First-principles data

Ta3GaC in Cmcm, dilute Zn solute
functional: r2SCAN
Zn solution energy E_sol: 0.35 eV
Zn solution enthalpy at saturation: 0.42 eV
lattice volume change per dissolved zinc atom: -0.6 Å3

Co₆GeB₂ in Immm, orthorhombic, dilute Zn impurity
functional: r2SCAN
Zn solution energy E_sol: 0.18 eV
Zn solution enthalpy at saturation: 0.30 eV
lattice volume change per dissolved zinc atom: 0.1 Å3

Pt₂Si₃ in P6₃/mmc, hexagonal, dilute Zn impurity
functional: r2SCAN
Zn solution energy E_sol: -0.59 eV
Zn solution enthalpy at saturation: -0.18 eV
lattice volume change per dissolved zinc atom: 1.0 Å3
Zn–vacancy binding energy: -0.30 eV